## Sc2SbO2 in I4/mmm
DFT (r2SCAN) results
DOS near E<sub>F</sub> (about ±0.2 eV): 0.116 states/eV per atom

## Ta<sub>2</sub>Ir<sub>3</sub>Co<sub>3</sub> in #6
MS2 results
remark: doubtful: the cells may be in different spin or electronic states, so their differences needn't come from the stated change
DOS near E<sub>F</sub> (about ±0.2 eV): 0.584 states/eV per atom

## V<sub>2</sub>Fe<sub>3</sub>Ni<sub>3</sub> in #47
DFT (r2SCAN) results
remark: doubtful
DOS near E<sub>F</sub> (about ±0.2 eV): 0.552 states/eV per atom
spin polarisation near the Fermi level: -88.99 %
largest local magnetic moment (spin contribution): 2.585 Bohr magnetons

## LaIrAl6 in P4/mmm
WC results
DOS near E<sub>F</sub> (about ±0.2 eV): 0.355 states/eV per atom

## Ce<sub>5</sub>P<sub>4</sub>S in #71
PBEsol+U results
DOS near E<sub>F</sub> (about ±0.2 eV): 2.460 states/eV per atom
spin polarisation near the Fermi level: 40.64 %
largest local magnetic moment (spin contribution): 0.408 Bohr magnetons

## BaSr<sub>4</sub>La<sub>4</sub> in #139
TM results
DOS near E<sub>F</sub> (about ±0.2 eV): 1.675 states/eV per atom

## Cd4IrAuIn2 in P-6m2
r²SCAN+SOC results
DOS near E<sub>F</sub> (about ±0.2 eV): 0.248 states/eV per atom

## MnCo<sub>2</sub>Al<sub>3</sub> in #123
HSEsol results
DOS near E<sub>F</sub> (about ±0.2 eV): 0.202 states/eV per atom
spin polarisation near the Fermi level: 5.28 %
largest local magnetic moment (spin contribution): 4.145 Bohr magnetons